First-principles data

| Formula | Symmetry | Functional | Average volume per atom [Å³/atom] |
|---|---|---|---|
| Ba3ZnCdSb4 | Cm | SCAN+rVV10 | 33.8 |
| Ba₃In₂As₄ (barium indium arsenide) | C2/c, No. 15 | MACE-MPA-0+D3(BJ) (machine-learned potential) | 31.7 |